Simulation summary

* RuCoAl2 (space group Pmm2), neutral ruthenium monovacancy (V_Ru) (next to 8 Al), 24-atom supercell: DFT-r2SCAN DOS near E_F (about ±0.4 eV) 0.476 states/eV per atom
* Hf4Nb2Al3C3 (space group C2/c), indium substitutional on aluminum (In_Al) (site 2 of 2), on 1 of 6 sublattice sites: HSEsol DOS near E_F (about ±0.4 eV) 0.269 states/eV per atom
* corundum-type Ti2O3: BEEF-vdW (remark: doubtful: the average over energy may be far from the value at the Fermi level itself, and can even change the other way) DOS near E_F (about ±0.4 eV) 0.600 states/eV per atom
* Y5SbBi4 (space group Immm): DFT-HSE06 DOS near E_F (about ±0.4 eV) 0.109 states/eV per atom
* TiWCoRu5Al4 (space group Pmm2): DFT-r2SCAN DOS near E_F (about ±0.4 eV) 0.338 states/eV per atom, degree of spin polarisation around E_F -8.08 %, maximum atom-resolved spin moment 0.585 μ_B, mixing enthalpy with respect to Pmmm TiWRu6Al4 and Pmmm TiWCo6Al4 2.396 meV/atom
* Y2RuNi3P4 (space group P-4m2), neutral phosphorus interstitial (P_i), 30-atom supercell: r2SCAN+rVV10 DOS near E_F (about ±0.4 eV) 0.407 states/eV per atom
* 1T-TaS2: optB86b-vdW DOS near E_F (about ±0.4 eV) 0.466 states/eV per atom
* Ba2Au3Ga4Ge (space group P-4m2), neutral gold monovacancy (V_Au) (4-fold site), 30-atom supercell: r2SCAN+SOC DOS near E_F (about ±0.4 eV) 0.442 states/eV per atom